DFT results

crystal & symmetry & theory & states at the Fermi level [per eV per atom] \\
\hline
orthorhombic Ta2AuZn & No. 35 & r2SCAN & 0.59 \\
TaPdTe5 & Cmcm & r2SCAN+rVV10 & 0.24 \\